Computed values

rSCAN run on zinc germanium nitride (space group P3m1, #156), uniaxial strain ε = +0.8% along [11-20] (remark: doubtful: so small a gap may close between the k-points) finished: theoretical Eg = 0.04 eV [expt.: unstrained ZnGeN2 (orthorhombic, Pna21): band gap = 3.3 eV (direct)]